DFT results

When BaFe₄InO₇ (Imm2) is calculated with r2SCAN+U, the mass density is 5.55 g/cc and the E_compound − E_competing phases is 49 meV per atom.
When Be₇SiN₆ (Pm) is calculated with DFT (PBE), the mass density is 2.84 g/cc, the E_compound − E_competing phases is 46 meV per atom and the cohesion energy is 5.50 eV atom⁻¹.
We ran DFT (PBE) on Sr₂CoO₂Cl₂ (I4/mmm) and found that its mass density is 4.40 g/cc, its E_compound − E_competing phases is 90 meV per atom, its cohesion energy is 4.55 eV atom⁻¹ and its Fermi-level density of states is 0.41 per eV per atom.
We ran r2SCAN+rVV10 on α-MnSO₄ and found that its mass density is 3.54 g/cc, its E_compound − E_competing phases is -79 meV per atom and its cohesion energy is 4.76 eV atom⁻¹. Measurements on it find a density of 3.46 g/cm³ (α, X-ray density, from lattice constants).
When Na₂CrO₃ (Cmc2₁) is calculated with r2SCAN+U, the mass density is 2.97 g/cc.
When FeTaSe3 (C2/m) is calculated with r2SCAN+rVV10, the mass density is 6.99 g/cc, the E_compound − E_competing phases is 19 meV per atom, the cohesion energy is 4.97 eV atom⁻¹ and the Fermi-level density of states is 0.11 per eV per atom.
When YRu₃Si₂ (P6/mmm) is calculated with r2SCAN meta-GGA, the mass density is 7.77 g/cc, the E_compound − E_competing phases is 113 meV per atom, the cohesion energy is 6.09 eV atom⁻¹ and the Fermi-level density of states is 0.59 per eV per atom.
When VO (P3m1) is calculated with r2SCAN+U+rVV10, the mass density is 5.47 g/cc and the E_compound − E_competing phases is 105 meV per atom. In the lab, VO (rock-salt, Fm-3m) shows a density of 5.758 g/cm³ (287 K).
When ilmenite NaSbO3 (R-3) is calculated with r2SCAN meta-GGA, the mass density is 4.94 g/cc and the cohesion energy is 4.22 eV atom⁻¹. Measurements on NaSbO3 (R-3) find a density of 4.95 g/cm³ (brizziite, calculated from X-ray cell).
We ran r2SCAN meta-GGA on AlAcO₃ (Pm3̄m) and found that its mass density is 8.70 g/cc, its E_compound − E_competing phases is -112 meV per atom and its cohesion energy is 6.72 eV atom⁻¹.
We ran r2SCAN+rVV10 on GdAlF₆ (R3̄) and found that its mass density is 4.67 g/cc, its E_compound − E_competing phases is 81 meV per atom and its cohesion energy is 5.78 eV atom⁻¹.
We ran r2SCAN meta-GGA on LuMn₅Bi₆ (P3̄m1) and found that its mass density is 8.35 g/cc, its E_compound − E_competing phases is 201 meV per atom, its cohesion energy is 2.84 eV atom⁻¹ and its Fermi-level density of states is 0.36 per eV per atom.
We ran r2SCAN+rVV10 on CsHgBrCl2 (I4/mcm) and found that its mass density is 5.05 g/cc, its E_compound − E_competing phases is 9 meV per atom and its cohesion energy is 2.51 eV atom⁻¹.
When Li2PaF7 (R3m) is calculated with r2SCAN meta-GGA, the mass density is 3.13 g/cc and the cohesion energy is 5.21 eV atom⁻¹.
We ran r2SCAN+U on CsMnVO₄ (I4̄) and found that its mass density is 3.35 g/cc.
When KMoF₄ (C2) is calculated with r2SCAN meta-GGA, the mass density is 3.43 g/cc, the E_compound − E_competing phases is 69 meV per atom and the cohesion energy is 4.41 eV atom⁻¹.